formula; system; functional; remark; transition level above valence band (+2/0) [eV]; transition level below conduction band (+2/0) [eV]
ZnO; S at the O position; hybrid DFT (HSE06); the host may rearrange around S_O(+2); 0.08; 2.45